Calculated properties

At the HSE06@PBE level, a sheet of InTe (+1% uniaxial strain in its plane, at right angles to a shortest lattice vector) shows a valence band maximum below the vacuum level of 5.76 eV.

At the HSE06 level, a freestanding sheet of YInTe2Cl2 (+4.8% in-plane biaxial strain) (remark: doubtful) shows a valence band maximum below the vacuum level of 6.47 eV.

At the r²SCAN level, a freestanding sheet of Zn2PBr (remark: doubtful) shows a valence band maximum below the vacuum level of 4.14 eV.

At the PBE level, a freestanding sheet of tin(II) oxide shows a valence band maximum below the vacuum level of 5.39 eV.

According to HSE06, a sheet of CdO (remark: doubtful: the step to a band edge, which was taken from another method's bands, may not hold here) has a valence band maximum below the vacuum level of 5.31 eV.

According to PBE+D3(BJ), a freestanding sheet of SnBrI (remark: doubtful) has a valence band maximum below the vacuum level of 6.02 eV.

According to HSE06@PBE, a sheet of GeBi2Te4 (+1% uniaxial strain in its plane, at right angles to a shortest lattice vector, other dimensions held) (remark: doubtful) has a valence band maximum below the vacuum level of 4.88 eV.

According to PBE, a freestanding sheet of lead monoselenide (+2.4% in-plane biaxial strain) has a valence band maximum below the vacuum level of 4.61 eV.

At the HSE06 level, a freestanding sheet of BiSb3Te6 shows a valence band maximum below the vacuum level of 5.23 eV.

At the LDA level, a freestanding sheet of HfZrSe4 (uniaxially strained by -3% along a shortest lattice vector) shows a valence band maximum below the vacuum level of 5.45 eV.

At the PBE level, a freestanding sheet of tungsten(IV) sulfide (uniaxial strain of +4.5% parallel to the shortest primitive vector, no Poisson relaxation) shows a valence band maximum below the vacuum level of 5.57 eV.

According to r²SCAN+D4, a freestanding sheet of Sb2AsPSe8 has a valence band maximum below the vacuum level of 5.44 eV.